| Compound | System | Theory | Remark | Initial-state energy on the reaction path, measured from the bare neutral dangling bond and isolated HF [eV] |
|---|---|---|---|---|
| •Ga≡N3 defect near the interface of SiO2 on polar-face Al0.25Ga0.75N | 0.6 Å into the Al0.25Ga0.75N from interface 1, the metal face, (0001), of Al0.25Ga0.75N against SiO2, total charge 0, reaction: among the atoms of Ga• + HF, a step that breaks F-H and forms Al-F and O-H | HISS | one path at one site in one model; an end point may not be fully relaxed; the start is hardly a minimum; not checked against measurements | -0.49 |